{"compound": "half-Heusler ErAuSn", "space_group": "F-43m", "method": "r2SCAN meta-GGA", "formation energy per atom [eV/atom]": -0.96}
{"compound": "C15H15FN2O2", "space_group": "P-1", "method": "HSE06 hybrid DFT", "calculated smallest direct gap [eV]": 4.34, "calculated Eg (with SOC) [eV]": 4.32}
{"compound": "In1 O8 Pu1 Sc2", "space_group": "Cmmm", "method": "r2SCAN meta-GGA", "E above hull [meV per atom]": 77, "crystal binding energy relative to isolated atoms [eV/atom]": 5.85, "crystallographic density Dx [g/cm³]": 6.27, "E_form (SOC) [eV/atom]": -2.869}
{"compound": "C1 Fe3 Ga1", "space_group": "R-3m", "method": "r2SCAN meta-GGA", "Drude plasma energy ħΩ_p [eV]": 1.72, "rms band velocity at the Fermi level [×10⁵ m/s]": 1.74, "ρ·λ [×10⁻¹⁶ Ω m²]": 31.9, "smallest intraband plasma frequency [eV]": 1.71, "largest principal plasma frequency [eV]": 1.74, "resistivity scaling figure of merit ρλ for the best axis [×10⁻¹⁶ Ω m²]": 31.8}
{"compound": "Br8 Cs1 Fe2 Li1", "space_group": "C2/m", "method": "r2SCAN+U+rVV10", "mean-field critical temperature [K]": 20, "ΘCW [K]": -28, "bandwidth of spin-wave excitations [meV]": 2.5, "speed of the fastest magnons [km s⁻¹]": 2.0}
{"compound": "Ca2RhCuGa", "space_group": "Imm2", "method": "r2SCAN meta-GGA", "unscreened Drude plasma energy [eV]": 4.43, "lowest of the three principal unscreened plasma energies [eV]": 2.78, "energy of the lowest plasmon mode [eV]": 11.57, "Q_LSP (−ε′/ε″) at 633 nm": 0.11, "solar absorptance αs (opaque) [%]": 39, "luminous transmittance of a 10 nm thick film [%]": 35}
{"compound": "BaPbSn2Cl8", "space_group": "P-1", "method": "r2SCAN+rVV10", "formation energy per atom [eV/atom]": -1.66}
{"compound": "Nb3 O24 P6 Ru1", "space_group": "R3", "method": "r2SCAN meta-GGA", "electric field gradient Vzz at Ru [×10²¹ V/m²]": 19.4, "asymmetry parameter η of the Ru EFG tensor": 0.00, "absolute value of eQV_zz/h at the ruthenium nucleus [MHz]": 216, "maximum ruthenium nuclear quadrupole resonance (NQR) frequency [MHz]": 64.8}
{"compound": "Sc2MnZnC", "space_group": "P4/mmm", "method": "r2SCAN meta-GGA", "reflectance at 450 nm [%]": 46, "reflectance at 550 nm [%]": 46, "reflectance at 633 nm [%]": 42, "reflectance at 650 nm [%]": 45}
{"compound": "C7H9BrClNO4", "space_group": "P-1", "method": "HSE06 hybrid DFT", "calculated band-gap energy [eV]": 4.96}
{"compound": "La1 O14 P5", "space_group": "P1", "method": "r2SCAN meta-GGA", "formation energy per atom [eV/atom]": -2.54}
{"compound": "Hf1 In2 Mn1 O6", "space_group": "R3", "method": "r2SCAN+U", "in-plane (ab) hole effective mass [m₀]": 9.7}